Computed values

Ti3Rh (Cmcm), (001) surface, 4.4 Å film by r2SCAN+SOC (remark: doubtful: it includes the strain energy of another functional's geometry) → E_surf 2.11 J/m²
TiNb2N3(11-20) surface (P-6m2, #187), thickness t = 4.4 Å by SevenNet-0 (machine-learned potential) → E_surf 2.26 J/m²
Fe (R-3m), (0001) surface, 13.5 Å film by BEEF-vdW → E_surf 2.80 J/m²; vs measured: Fe (bcc, Im-3m): mean surface energy 2.1 J/m²
YScAgCu(110) surface (P4mm, #99), thickness t = 11.9 Å by PBEsol → E_surf 1.20 J/m²
Ca2Mg3Au2Ga(010) surface (Cm, #8), thickness t = 4.4 Å by PBEsol → E_surf 0.92 J/m²
Pt2Pd(110) surface (I4/mmm, #139), thickness t = 5.9 Å by EAM (force field) → E_surf 2.07 J/m²
MgPd2Sb (Fm-3m), (110) surface, 6.8 Å film by HSE03+SOC (remark: doubtful: it includes the strain energy of another functional's geometry) → E_surf 0.84 J/m²
Au5Sn(10-10) surface (R32, #155), thickness t = 7.4 Å by PBEsol → E_surf 0.98 J/m²
CdZnS2(100) surface (P-4m2, #115), thickness t = 9.8 Å by LDA (remark: doubtful: it includes the strain energy of another functional's geometry) → E_surf 0.65 J/m²
CdHg4Se2Te3(100) surface (I-4m2, #119), thickness t = 6.8 Å by r2SCAN+D4 (remark: doubtful: it includes the strain energy of another functional's geometry) → E_surf 0.28 J/m²
MgCN2 (I-42d), (110) surface, 6.3 Å film by HSE06 → E_surf 0.33 J/m²
CoNi5(110) surface (P4/mmm, #123), thickness t = 6.9 Å by EAM (force field) → E_surf 2.33 J/m²
Pt2NiZn(100) surface (I4/mmm, #139), thickness t = 9.7 Å by TM (remark: doubtful: it includes the strain energy of another functional's geometry) → E_surf 2.33 J/m²
TiZn3(0001) surface (P63/mmc, #194), thickness t = 8.5 Å by PET-OMAD-S (machine-learned potential) → E_surf 1.56 J/m²
MnFeSn4(100) surface (I422, #97), thickness t = 6.5 Å by PET-OMat-S (machine-learned potential) → E_surf 0.83 J/m²
TmS (Fm-3m), (001) surface, 5.5 Å film by LDA (remark: doubtful: it includes the strain energy of another functional's geometry) → E_surf 0.85 J/m²
V10Mo(001) surface (C2/m, #12), thickness t = 11.2 Å by HSE06 (remark: doubtful: it includes the strain energy of another functional's geometry) → E_surf 3.05 J/m²
RuRh2Pd(110) surface (P4/mmm, #123), thickness t = 5.7 Å by optB88-vdW (remark: doubtful: it includes the strain energy of another functional's geometry) → E_surf 2.52 J/m²
Ag3Cu4 (R-3m), (11-20) surface, 4.1 Å film by r2SCAN → E_surf 1.28 J/m²
LiBaBi(11-20) surface (P63/mmc, #194), thickness t = 7.5 Å by r2SCAN → E_surf 0.69 J/m²
Pd5Ge(110) surface (C2/m, #12), thickness t = 8.9 Å by HSE06 (remark: doubtful: it includes the strain energy of another functional's geometry) → E_surf 1.31 J/m²
TaW3Mo8(001) surface (Immm, #71), thickness t = 14.2 Å by EAM (force field) → E_surf 2.35 J/m²
Zr3NbPd2(101) surface (P4/mmm, #123), thickness t = 12.7 Å by r2SCAN+D3(BJ) → E_surf 2.44 J/m²
NbWPd2Si2(010) surface (P21/m, #11), thickness t = 3.7 Å by PBEsol → E_surf 2.25 J/m²
AuBiO2(010) surface (P21/m, #11), thickness t = 10.9 Å by HISS (remark: doubtful: it includes the strain energy of another functional's geometry) → E_surf 0.36 J/m²
ScTi2N3(010) surface (Immm, #71), thickness t = 6.4 Å by PET-MAD-S 1.6 (machine-learned potential) → E_surf 1.47 J/m²
ScSbSe (P4/nmm), (110) surface, 8.0 Å film by HISS (remark: doubtful: it includes the strain energy of another functional's geometry) → E_surf 0.48 J/m²
Nb5Ru3 (P4/mmm), (110) surface, 6.7 Å film by HSE06 (remark: doubtful: it includes the strain energy of another functional's geometry) → E_surf 2.44 J/m²
V11Cr (Cmmm), (010) surface, 18.8 Å film by SevenNet-l3i5 (machine-learned potential) → E_surf 2.51 J/m²
Cd4SnSe5(001) surface (I4/mmm, #139), thickness t = 14.2 Å by r2SCAN → E_surf 0.36 J/m²
UPS(100) surface (P4/nmm, #129), thickness t = 9.3 Å by PET-OMat-S (machine-learned potential) → E_surf 1.19 J/m²
AgCu3(001) surface (Imma, #74), thickness t = 7.4 Å by PBEsol → E_surf 1.27 J/m²